Calculated properties

Q: What does r2SCAN meta-GGA give for trigonal AlAu<sub>7</sub>Ag<sub>4</sub> (No. 164)?
A: The electrons per atom (filled shells, Ag 4d) is 9.9, the band centre from the Fermi level (filled shells, Ag 4d) is -4.68 eV, the electrons per atom (filled shells, Au 5d) is 9.8, the band centre from the Fermi level (filled shells, Au 5d) is -4.49 eV, the electrons per atom (filled shells, Al 3p) is 2.4 and the band centre from the Fermi level (filled shells, Al 3p) is -4.79 eV.

Task: estimate the r2SCAN meta-GGA result for orthorhombic CuFe<sub>5</sub>Ti<sub>6</sub> (No. 71).
Answer: electrons per atom (filled shells, Ti 3d) 2.9, band centre from the Fermi level (filled shells, Ti 3d) -1.97 eV, electrons per atom (filled shells, Fe 3d) 6.9, band centre from the Fermi level (filled shells, Fe 3d) -1.95 eV, electrons per atom (filled shells, Cu 3d) 9.6 and band centre from the Fermi level (filled shells, Cu 3d) -3.66 eV

Task: estimate the r²SCAN+rVV10 result for orthorhombic vanadium monoantimonide (VSb) (No. 51).
Answer: electrons per atom (filled shells, V 3d) 4.0, band centre from the Fermi level (filled shells, V 3d) -1.72 eV, electrons per atom (filled shells, Sb 5s) 1.7, band centre from the Fermi level (filled shells, Sb 5s) -9.42 eV, electrons per atom (filled shells, Sb 5p) 3.4 and band centre from the Fermi level (filled shells, Sb 5p) -3.25 eV

Task: estimate the r²SCAN+U result for Sr3Ca5Mn7FeO24 (Cm).
Answer: electrons per atom (filled shells, Mn 3d) 4.8, band centre from the Fermi level (filled shells, Mn 3d) -4.26 eV, electrons per atom (filled shells, Fe 3d) 5.6, band centre from the Fermi level (filled shells, Fe 3d) -5.80 eV, electrons per atom (filled shells, O 2p) 5.1 and band centre from the Fermi level (filled shells, O 2p) -2.58 eV

Q: What does r2SCAN meta-GGA give for orthorhombic Pd<sub>2</sub>BaGe (No. 59)?
A: The electrons per atom (filled shells, Ge 4p) is 3.2 and the band centre from the Fermi level (filled shells, Ge 4p) is -3.09 eV.

Q: What does r2SCAN meta-GGA give for trigonal PdRbIO<sub>6</sub> (No. 149)?
A: The electrons per atom (filled shells, Rb 4p) is 6.0, the band centre from the valence band top (filled shells, Rb 4p) is -8.28 eV, the electrons per atom (filled shells, Pd 4d) is 7.9, the band centre from the valence band top (filled shells, Pd 4d) is -3.43 eV, the electrons per atom (filled shells, I 5p) is 1.5 and the band centre from the valence band top (filled shells, I 5p) is -6.21 eV.

Q: What does r2SCAN meta-GGA give for monoclinic AuAg<sub>4</sub>Pt (No. 12)?
A: The electrons per atom (filled shells, Pt 5d) is 9.3, the band centre from the Fermi level (filled shells, Pt 5d) is -2.28 eV, the electrons per atom (filled shells, Ag 4d) is 9.9, the band centre from the Fermi level (filled shells, Ag 4d) is -4.58 eV, the electrons per atom (filled shells, Au 5d) is 9.8 and the band centre from the Fermi level (filled shells, Au 5d) is -4.29 eV.

Q: What does r2SCAN meta-GGA give for orthorhombic In<sub>4</sub>Rh<sub>2</sub>YSr (No. 38)?
A: The electrons per atom (filled shells, In 5p) is 2.2 and the band centre from the Fermi level (filled shells, In 5p) is -2.70 eV.

Q: What does r²SCAN+rVV10 give for rhombohedral NpU<sub>3</sub>Tl<sub>3</sub>S<sub>8</sub> (No. 166)?
A: The electrons per atom (filled shells, Tl 6s) is 1.9, the band centre from the Fermi level (filled shells, Tl 6s) is -5.68 eV, the electrons per atom (filled shells, Tl 6p) is 0.9, the electrons per atom (filled shells, U 6d) is 2.2, the electrons per atom (filled shells, U 5f) is 3.0 and the band centre from the Fermi level (filled shells, U 5f) is -0.89 eV.

Task: estimate the r2SCAN meta-GGA result for hexagonal AlTa<sub>4</sub>GeC<sub>2</sub> (No. 187).
Answer: electrons per atom (filled shells, Ge 4p) 2.8, band centre from the Fermi level (filled shells, Ge 4p) -3.87 eV, electrons per atom (filled shells, C 2p) 3.2 and band centre from the Fermi level (filled shells, C 2p) -5.31 eV

Task: estimate the r²SCAN+rVV10 result for monoclinic PuCuGeTe<sub>3</sub> (No. 11).
Answer: electrons per atom (filled shells, Cu 3d) 9.8, band centre from the valence band top (filled shells, Cu 3d) -2.62 eV, electrons per atom (filled shells, Pu 6d) 2.2, electrons per atom (filled shells, Pu 5f) 5.4, band centre from the valence band top (filled shells, Pu 5f) -1.12 eV and electrons per atom (filled shells, Ge 4s) 1.9

Task: estimate the r²SCAN+rVV10 result for triclinic C<sub>11</sub>H<sub>8</sub>Cl<sub>3</sub>HgN<sub>3</sub>O (No. 2).
Answer: electrons per atom (filled shells, N 2p) 3.4, band centre from the valence band top (filled shells, N 2p) -5.24 eV, electrons per atom (filled shells, H 1s) 0.6, band centre from the valence band top (filled shells, H 1s) -6.27 eV, electrons per atom (filled shells, Cl 3p) 5.4 and band centre from the valence band top (filled shells, Cl 3p) -2.92 eV